Ni2AlSi (P2_1, no. 4) / r2SCAN meta-GGA / average volume per atom: 11.5 Å3/atom
K4BeP2 (R-3m, no. 166) / r2SCAN+rVV10 / calculated Kane energy parameter of the lowest vertical band-to-band transition: 0.00 eV / calculated absorption onset offset E_onset − Eg: 0.77 eV
LiBa2Mg2N3 (P63/mmc) / r2SCAN meta-GGA / calculated smallest direct gap: 1.27 eV
K2Zn(N3)4 (I-42m, no. 121) / r2SCAN meta-GGA / ΔEf: 0.09 eV per atom